Simulation summary

| compound | symmetry | case | functional | computed VBM–CBM gap [eV] | measured |
|---|---|---|---|---|---|
| Re3Se4Te2 | P3m1, No. 156 | at 3 GPa | vdW-DF-cx | 0.00 | - |
| PTO | Amm2, No. 38 | - | GW (G0W0 from PBE) | 3.71 | - |
| normal spinel magnesium orthostannate | - | - | TPSS | 1.99 | - |
| BiAgSr2 | P4/mmm, No. 123 | started as P4/mmm (form 2) | HSE06 | 0.00 | - |
| Cd4Sb2Se | I4/mmm | on the lattice of Cd4Sb2S | HSE06 | 0.00 | - |
| Be2BO3H | R-3c, No. 167 | -3% biaxial strain in the (0001) plane | HSE06 | 7.88 | - |
| TiPt2Al5 | I4/mmm | +2.4% uniaxial strain along [100] | HSE06 | 0.00 | - |
| Al4Rh4Ir4In3Cd | P-43m, No. 215 | - | SCAN | 0.00 | - |
| SnPt2U | P6_3/mmc, No. 194 | +0.8% biaxial strain in the (0001) plane | HSE06 | 0.00 | unstrained SnPt2U (ZrPt2Al type, P63/mmc): band gap 0 eV (a metal, no gap) |
| RuW2 | P-3m1, No. 164 | - | rVV10 | 0.00 | - |
| C2N4O4Te3 | C2/c, No. 15 | at 1.5 GPa | MN12-SX | 1.13 | - |
| PbBaBr | R-3m, No. 166 | - | r2SCAN+D3(BJ) | 0.00 | - |
| face-centered cubic palladium | - | -1.5% biaxial strain in the (111) plane | PBEsol | 0.00 | unstrained Pd (Fm-3m): band gap 0 eV (a metal, no gap) |
| RhMo | P4/mmm, No. 123 | -0.8% biaxial strain in the (001) plane | MN12-SX | 0.00 | unstrained RhMo (phase not stated): band gap 0 eV (a metal, no gap) |
| In2BNAs2 | Imm2, No. 44 | - | PBEsol | 0.00 | - |
| Sr3Sc2O6 | I4/mmm | - | HSE06 | 4.03 | - |